First-principles data

vdW-DF-cx run on SnSi₅ (Imm2), (001) plane strained biaxially by -3% (remark: without LO-TO splitting) finished: highest Γ-point phonon frequency = 515 cm⁻¹